Computed values

| formula | symmetry | method | remark | ΔEf [eV per atom] | experimental value |
|---|---|---|---|---|---|
| HfZr2S3Se3 | R3 | rev-vdW-DF2 | - | -1.54 | - |
| YPd2Zn3 | P6/mmm | LDA | doubtful: it includes the strain energy of another functional's geometry | -0.64 | - |
| La3Cu2Zn4 | C2/m | r2SCAN+SOC | doubtful: it includes the strain energy of another functional's geometry | -0.31 | - |
| K2Ag3Br5 | C2/m | SevenNet-l3i5+D3(BJ) (machine-learned potential) | - | -1.06 | - |
| C14H18Br2I2N2 | P-1 | r²SCAN | - | -0.17 | - |
| YPd | Cmcm | mBEEF | - | -1.02 | YPd (phase not stated): formation enthalpy = -190 kJ/mol (298 K, high temperature calorimetry) |
| Ti2IrPtNi2Zn2 | P-4m2 | r²SCAN | - | -0.62 | - |
| MnPtGa2 | P4/mmm | MS2 | not the ground state | -0.40 | - |